Simulation summary

compound	symmetry	functional	volume [Å³/atom]
barium carbide	C2/m	r2SCAN+rVV10	22.8
ordered Ga2Te1.75Se1.25	P1	r2SCAN+rVV10	28.7